Simulation summary

With optB86b-vdW, we obtain for a 5-layer stack of WSe2 in AbA BaB CbC BcB CbC stacking (atomic planes listed from the bottom, A/B/C for anions and a/b/c for cations) (remark: not checked against measurements) an out-of-plane distance between the interfacial atomic planes of layers 1 and 2 from the bottom of 3.188 Å, an out-of-plane distance between the interfacial atomic planes of layers 2 and 3 from the bottom of 3.199 Å, an out-of-plane distance between the interfacial atomic planes of layers 3 and 4 from the bottom of 3.190 Å and an out-of-plane distance between the interfacial atomic planes of layers 4 and 5 from the bottom of 3.189 Å.
Calculations on a 5-layer stack of BN in Ab Ca Ab Ba Ac stacking (atomic planes listed from the bottom, A/B/C for anions and a/b/c for cations) with optB86b-vdW (remark: not checked against measurements) yield an out-of-plane distance between the interfacial atomic planes of layers 1 and 2 from the bottom of 3.255 Å, an out-of-plane distance between the interfacial atomic planes of layers 2 and 3 from the bottom of 3.248 Å, an out-of-plane distance between the interfacial atomic planes of layers 3 and 4 from the bottom of 3.263 Å and an out-of-plane distance between the interfacial atomic planes of layers 4 and 5 from the bottom of 3.255 Å.